Calculated properties

With r2SCAN+SOC, we obtain for the (11-20) surface of Cu2 Pt1 Rh1 in #160 (8.0 Å film) (remark: doubtful: it includes the strain energy of another functional's geometry) a surface energy of 2.09 J/m².
With r2SCAN+SOC, we obtain for the (100) surface of Pd8Te in I4/mmm (8.3 Å film) (remark: doubtful: it includes the strain energy of another functional's geometry) a surface energy of 1.57 J/m².
With WC, we obtain for the (100) surface of W3MoC4 in Imm2 (5.8 Å film) (remark: doubtful: it includes the strain energy of another functional's geometry) a surface energy of 4.13 J/m².
Calculations on the (0 0 1) surface of Co2 Mo1 in #63 (6.1 Å film) with WC (remark: doubtful: it includes the strain energy of another functional's geometry) yield a surface energy of 3.11 J/m².
Calculations on the (110) surface of MgMo4Ir5 in P4/mmm (7.8 Å film) with r2SCAN+SOC (remark: doubtful: it includes the strain energy of another functional's geometry) yield a surface energy of 3.05 J/m².
Calculations on the (1 1 0) surface of Br2 Cs2 I4 Ta1 in #12 (19.3 Å film) with vdW-DF2 (remark: doubtful: it includes the strain energy of another functional's geometry) yield a surface energy of 0.13 J/m².
Calculations on the (1 1 0) surface of Au1 Cu1 Hf1 Zn1 in #216 (8.9 Å film) with r2SCAN meta-GGA yield a surface energy of 1.61 J/m².
With DFT (PBEsol), we obtain for the (1 0 1) surface of Al3 Mn1 Rh2 in #123 (11.2 Å film) a surface energy of 2.61 J/m².
Calculations on the (1 0 1) surface of Ag1 Sn1 in #87 (8.9 Å film) with HSE12s (remark: doubtful: it includes the strain energy of another functional's geometry) yield a surface energy of 0.46 J/m².
With r2SCAN+rVV10, we obtain for the (11-20) surface of Cu1 Ga4 Ni2 Y1 in #166 (10.1 Å film) a surface energy of 1.49 J/m².
With r2SCAN meta-GGA, we obtain for the (11-20) surface of Pb3 Se2 Sn2 Te3 in #160 (6.6 Å film) a surface energy of 0.39 J/m².
Calculations on the (0 0 1) surface of Au6 Cu1 In2 in #136 (4.0 Å film) with r2SCAN meta-GGA yield a surface energy of 0.89 J/m².
With DFT (PBEsol), we obtain for the (11-20) surface of Ba2AuO2I in R-3m (4.3 Å film) a surface energy of 0.40 J/m².
With HSE12s, we obtain for the (1 1 0) surface of Ni7 Zn3 in #12 (10.3 Å film) (remark: doubtful: it includes the strain energy of another functional's geometry) a surface energy of 0.46 J/m².
With PET-OMat-S (machine-learned potential), we obtain for the (10-10) surface of Au3 In1 Sc2 in #164 (8.2 Å film) a surface energy of 1.04 J/m².
Calculations on the (0 1 0) surface of Al2 As3 B1 in #44 (11.4 Å film) with HSE06 hybrid DFT yield a surface energy of 1.04 J/m².
Calculations on the (1 1 0) surface of CsCl-type NpAs (12.1 Å film) with MS-PBEl (remark: doubtful: it includes the strain energy of another functional's geometry) yield a surface energy of 0.92 J/m².
With SevenNet-0 (machine-learned potential), we obtain for the (1 1 0) surface of Ag1 Mg1 Pt1 Zr1 in #216 (7.0 Å film) a surface energy of 1.01 J/m².
Calculations on the (1 0 0) surface of Ga2 Mo1 Nb2 in #127 (10.1 Å film) with SevenNet-0 (machine-learned potential) yield a surface energy of 2.26 J/m².
With r2SCAN+rVV10, we obtain for the (1 0 1) surface of Ba4 Ga1 in #87 (11.6 Å film) (remark: doubtful: it includes the strain energy of another functional's geometry) a surface energy of 0.58 J/m².
With r2SCAN meta-GGA, we obtain for the (10-11) surface of Co2 Sn4 Zn1 in #166 (10.8 Å film) a surface energy of 0.95 J/m².
Calculations on the (1 1 0) surface of Ga1 Pd1 Zr2 in #123 (10.7 Å film) with PET-OMat-S (machine-learned potential) yield a surface energy of 1.34 J/m².
Calculations on the (0001) surface of NaMnCl3 in R-3 (12.3 Å film) with r2SCAN meta-GGA yield a surface energy of 0.13 J/m².
Calculations on the (001) surface of beta-OsP4 in P-1 (4.7 Å film) with r2SCAN meta-GGA yield a surface energy of 1.67 J/m².